A neutral Zn vacancy in ZnTiN2 (I-42d) (40-atom cell, from the pure elements) was studied in r2SCAN meta-GGA, where its defect formation energy equals 5.51 eV.
Within r2SCAN meta-GGA, a (001) slab of calcium indium oxide Ca$_4$In$_2$O (I4$_1$/amd, #141) (film thickness 20.5 Å) is found to have a work function Φ of 3.27 eV.
Within r2SCAN meta-GGA, a (100) slab of Pt-Cu compound Pt$_4$Cu$_5$ (I4/mmm, #139) (film thickness 3.9 Å) is found to have a work function Φ of 4.87 eV.
Within DFT (PBEsol), the zirconium titanium nitride Zr$_2$TiN$_3$ (P$\bar{6}$2c, #190) is found to have an average volume per atom of 11.9 Å3/atom.
Fe substituting for W in 2H-WSe2 (P63/mmc) (1 in 8) was studied in rVV10, where its total magnetization of the cell equals 2 μB and its maximum local spin moment equals 1.977 μB.
Ca6SnO8 (Fm-3m) was studied in mTASK, where its computed maximum gap around the Fermi energy equals 5.716 eV and its computed energy gap between occupied and unoccupied states equals 5.716 eV.
Within DFT (PBEsol), Fe replacing Ni in Yb-Ni-Cd compound YbNi$_4$Cd (F$\bar{4}$3m, #216) (1 out of 16) (remark: doubtful) is found to have a N(E) within ~0.4 eV of E$_F$ of 2.708 states/eV per atom and a total magnetization of the cell of 5.676 μB.
A (110) slab of Cr-Ir compound CrIr$_5$ (Amm2, #38) (film thickness 6.9 Å) was studied in r2SCAN meta-GGA (remark: doubtful), where its work function Φ equals 5.01 eV.
The (001) surface of TiGa2 (I41/amd) (6.0 Å film) was studied in HSE06 hybrid DFT, where its computed band-gap energy equals 0.00 eV.
Within HSE06 hybrid DFT, the sodium bismuth niobium oxide NaBi$_2$NbO$_6$ (P2$_1$/c, #14) is found to have an a of 5.594 Å, a b lattice parameter of 6.095 Å, a c of 9.696 Å, a D$_{calc}$ of 7.556 g/cc, a mean nearest-neighbour (NN) spacing of 2.066 Å and a conventional-cell β of 123.1 deg.
the Au-Ag compound AuAg$_4$ (R$\bar{3}$m, #166) was studied in EAM (force field) (remark: without LO-TO splitting), where its ω$_{max}$(Γ) equals 164 cm⁻¹.
the Sr-Ca-Ni compound Sr$_7$CaNi$_4$ (P1, #1) was studied in r2SCAN meta-GGA, where its average volume per atom equals 36.3 Å3/atom.
Hf$_3$Zr$_2$S$_8$Te$_2$ (P$\bar{3}$m1, #164) was studied in r²SCAN+D3(BJ), where its N(E) within ~0.4 eV of E$_F$ equals 0.191 states/eV per atom.
Within MS-B86bl, Bi replacing Zn (site 2 of 2) in magnesium zinc selenide Mg$_5$Zn$_3$Se$_8$ (Cmm2, #35) (1 out of 6) is found to have a total magnetization of the cell of 1 μB and a maximum local spin moment of 0.298 μB.
Nb substituting for Ag in Ag (Fm-3m) (1 in 27) was studied in BLYP (remark: doubtful: it includes the strain energy of another functional's geometry), where its ΔE$_{sub}$ equals 1.95 eV.
Within MS-PBEl, a (001) slab of Mg-Pd-Ga compound Mg$_2$Pd$_2$Ga$_3$ (C2/m, #12) (film thickness 12.4 Å) (remark: doubtful) is found to have a N(E) within ~0.2 eV of E$_F$ of 0.339 states/eV per atom.
Within r²SCAN+rVV10, Sn replacing Si in epsilon-FeSi-type nickel monosilicide (with 6.25% tin) is found to have a N(E) within ~0.4 eV of E$_F$ of 0.338 states/eV per atom.
monoclinic AlInGa₆Te₆Se₂ (Cm, #8) was studied in PBEsol+D3 (remark: doubtful: it includes the strain energy of another functional's geometry), where its formation energy equals -0.38 eV atom⁻¹.
Within DFT (PBEsol), a neutral Ti vacancy (site 4 of 4) in titanium telluride Ti$_3$Te$_5$ (P$\bar{1}$, #2) (32 atoms per supercell) is found to have a N(E) within ~0.4 eV of E$_F$ of 0.638 states/eV per atom.
Ge replacing Ga (site 1 of 3) in Ca-Mg-Ga compound Ca$_4$MgGa$_3$ (P4/mmm, #123) (1 out of 12) was studied in r²SCAN+SOC (remark: doubtful: it includes the strain energy of another functional's geometry), where its ΔE$_{sub}$ equals -0.30 eV.
Within optB88-vdW, orthorhombic perovskite potassium metaniobate is found to have a m$_e$* of 0.47 m₀.
Within optB88-vdW, a two-dimensional crystal of Re$_2$SSe$_3$ (P$\bar{1}$, #2) (3-layer slab) is found to have an ionization potential (IP) of 5.40 eV.
Within r²SCAN+SOC, a neutral Pd-on-Au antisite in Mg2PdAu4Zn (P4/mmm) (32-atom cell) is found to have a N(E) within ~0.4 eV of E$_F$ of 0.301 states/eV per atom.
the titanium oxide Ti$_5$O (C2/c, #15) was studied in PBEsol+DMFT, where its largest persistent d-electron local moment in the paramagnet equals 0.117 μB, its maximum short-time (τ = 0) d-shell moment equals 1.649 μB and its ratio of the quasiparticle effective mass to the band mass equals 1.236.
Pb substituting for Bi in Ca2BiSbO6 (R3) (1 in 4) was studied in r2SCAN meta-GGA, where its a equals 5.735 Å, its c equals 14.94 Å, its average bond length at the dopant site (6 nearest neighbors) equals 2.391 Å and its change in average atomic volume equals -0.166 %.
Within HSE06 hybrid DFT, ZnAlPS (Cm, #8) is found to have a computed band-gap energy of 2.98 eV.
Ga replacing Ge (4-fold site) in barium gold indium germanide Ba$_2$AuIn$_4$Ge$_3$ (C222, #21) (1 out of 9) was studied in r²SCAN+SOC, where its N(E) within ~0.4 eV of E$_F$ equals 0.352 states/eV per atom.
the Zr-Al compound Zr$_4$Al (I4/m, #87) was studied in HSE06 hybrid DFT, where its N(E) within ~0.2 eV of E$_F$ equals 0.992 states/eV per atom.
Within HISS, a (101) slab of barium strontium iron oxide BaSr$_2$Fe$_2$O$_6$ (I4/mmm, #139) (film thickness 7.6 Å) (remark: not the ground state) is found to have a maximum local spin moment of 4.050 μB.
Mn replacing Mg (10-fold site) in Mg-Au-Sn compound Mg$_4$AuSn (R$\bar{3}$m, #166) (1 out of 16) was studied in r²SCAN+rVV10 (remark: doubtful), where its total magnetization of the cell equals 3.678 μB.
Within PET-OMAD-S (machine-learned potential), Ta4V5WC5 (P3m1) is found to have a bulk modulus B$_0$ of 234 GPa.
Within r2SCAN meta-GGA, Bi replacing Ni in delta-Al$_3$Ni$_2$ (P$\bar{3}$m1, #164) (1 out of 12) is found to have a N(E) within ~0.4 eV of E$_F$ of 0.216 states/eV per atom.